DFT results

DD-PBE0 on HSE06 geometries run on hexagonal La2O3 [P-3m1], Ge on La's site next to Ge on La's site, charge +1, spin 1/2, about C1 symmetry, nucleus: Ge with 4 O at 1.75 to 1.79 Å, part of the defect, 3.76 Å from the atom with the most spin (remark: this charge is never the stable one) finished: e²qQ/h of ⁷³Ge = -21.0 MHz, N↑ − N↓ in the atom's Voronoi cell = 0.001 electrons